DFT results

We ran DD-PBE0 on HSE06 geometries on the Ta_{Zr}–Mg_{Zr} center in m-zirconia (charge -2, spin 1/2, about C1 symmetry, nucleus: Zr with 7 O at 1.98 to 2.37 Å, 3.87 Å from the atom with the most spin) (remark: hardly checked against measurements for such a metal; the isotropic part is numerically unsure by about 3 MHz; the isotropic part lacks core polarization) and found that its ⁹¹Zr Fermi contact term A_iso is 6.01 MHz. We ran DD-PBE0 on HSE06 geometries on Zr on Hf's site next to Zr on Hf's site in monoclinic HfO2 [P21/c] (charge -1, spin 1/2, about C1 symmetry, nucleus: Zr with 7 O at 2.10 to 2.27 Å, part of the defect, 3.29 Å from the atom with the most spin) (remark: hardly checked against measurements for such a metal; much of the isotropic part may be the PAW potential's error; the isotropic part is numerically unsure by about 3 MHz; the orbital term is left out, and may be large; the isotropic part lacks core polarization) and found that its ⁹¹Zr Fermi contact term A_iso is 44.6 MHz.